Q: What does r2SCAN give for interstitial H in TiTaC2 (space group R-3m)?
A: The binding energy Eb of one inserted H atom is -1.39 eV, the relaxation volume of one H interstitial is 2.7 Å³ and the total magnetic moment of the cell with one extra H atom relative to the pristine cell is 0.00 Bohr magnetons.

Task: estimate the r2SCAN result for H at an interstitial site in intermetallic CoRhGa2 (space group #123).
Answer: binding energy Eb of one inserted H atom -0.84 eV, relaxation volume of one H interstitial 3.9 Å³ and total magnetic moment of the cell with one extra H atom relative to the pristine cell 0.00 Bohr magnetons

Q: What does r2SCAN give for H at an interstitial site in nickel beryllium silicide Ni3BeSi2 (space group #164)?
A: The binding energy Eb of one inserted H atom is -1.43 eV, the relaxation volume of one H interstitial is 3.4 Å³ and the total magnetic moment of the cell with one extra H atom relative to the pristine cell is 0.00 Bohr magnetons.

Q: What does r2SCAN give for H at an interstitial site in iron nitride Fe7N2 (space group #20)?
A: The binding energy Eb of one inserted H atom is -0.19 eV, the relaxation volume of one H interstitial is 1.6 Å³, the total magnetic moment of the cell with one extra H atom relative to the pristine cell is 0.06 Bohr magnetons and the decrease in total magnetic moment on adding one H atom is -0.06 Bohr magnetons.

Task: estimate the r2SCAN result for interstitial H in Ni2GaSi3 (space group P42/mcm) (remark: in a cell of 12 atoms).
Answer: binding energy Eb of one inserted H atom -1.35 eV and relaxation volume of one H interstitial 4.3 Å³

Q: What does r2SCAN give for H at an interstitial site in intermetallic Hf2Ti19Al39 (space group #47)?
A: The binding energy Eb of one inserted H atom is 0.88 eV, the relaxation volume of one H interstitial is 0.1 Å³ and the total magnetic moment of the cell with one extra H atom relative to the pristine cell is 0.38 Bohr magnetons.

Task: estimate the r2SCAN result for H at an interstitial site in nickel platinum silicide NiPtSi2 (space group #26) (remark: in a cell of 16 atoms).
Answer: binding energy Eb of one inserted H atom -1.29 eV and relaxation volume of one H interstitial 4.4 Å³

Task: estimate the r2SCAN result for H at an interstitial site in intermetallic CoNi2 (space group #164).
Answer: binding energy Eb of one inserted H atom -0.19 eV, relaxation volume of one H interstitial 2.2 Å³, total magnetic moment of the cell with one extra H atom relative to the pristine cell -0.52 Bohr magnetons and decrease in total magnetic moment on adding one H atom 0.52 Bohr magnetons

Task: estimate the r2SCAN result for H at an interstitial site in intermetallic Nd12Pt7In (space group #140) (remark: 4f moments left out).
Answer: binding energy Eb of one inserted H atom 0.51 eV, relaxation volume of one H interstitial 0.9 Å³ and total magnetic moment of the cell with one extra H atom relative to the pristine cell 0.00 Bohr magnetons

Task: estimate the r2SCAN result for H at an interstitial site in intermetallic NiCu2Al3 (space group #166).
Answer: binding energy Eb of one inserted H atom -0.45 eV, relaxation volume of one H interstitial 1.8 Å³ and total magnetic moment of the cell with one extra H atom relative to the pristine cell 0.00 Bohr magnetons

Q: What does BEEF-vdW give for interstitial H in Sc2NiGe6 (space group C2/m) (remark: in a cell of 18 atoms)?
A: The binding energy Eb of one inserted H atom is -0.60 eV and the relaxation volume of one H interstitial is 2.3 Å³.

Q: What does r2SCAN give for interstitial H in VAlB4 (space group Immm) (remark: in a cell of 24 atoms)?
A: The binding energy Eb of one inserted H atom is -1.82 eV and the relaxation volume of one H interstitial is 2.4 Å³.

Task: estimate the r2SCAN+rVV10 result for H at an interstitial site in indium aluminum arsenide InAl2As3 (space group #119).
Answer: binding energy Eb of one inserted H atom -1.90 eV, relaxation volume of one H interstitial 2.2 Å³ and total magnetic moment of the cell with one extra H atom relative to the pristine cell 0.97 Bohr magnetons

Task: estimate the r2SCAN result for interstitial H in FeCo2Si3 (space group Cmmm).
Answer: binding energy Eb of one inserted H atom -1.66 eV, relaxation volume of one H interstitial 4.4 Å³ and total magnetic moment of the cell with one extra H atom relative to the pristine cell 0.71 Bohr magnetons

Task: estimate the r2SCAN result for interstitial H in Mg14ZnSn (space group P-6m2).
Answer: binding energy Eb of one inserted H atom -0.09 eV, relaxation volume of one H interstitial 2.7 Å³ and total magnetic moment of the cell with one extra H atom relative to the pristine cell 0.00 Bohr magnetons

Q: What does r2SCAN give for H at an interstitial site in titanium nitride Ti7N8 (space group #42)?
A: The binding energy Eb of one inserted H atom is 1.13 eV, the relaxation volume of one H interstitial is -0.2 Å³ and the total magnetic moment of the cell with one extra H atom relative to the pristine cell is 0.00 Bohr magnetons.